First-principles data

isolated neutral B–Sc atom pair, lowest state found, E(AB) − E(A) − E(B) | scalar-relativistic MP2 (remark: not checked against measurements) | interaction energy (1.4 Å apart) 2.396 eV | interaction energy (1.5 Å apart) 0.980 eV | interaction energy (1.6 Å apart) 0.043 eV | interaction energy (1.8 Å apart) -1.048 eV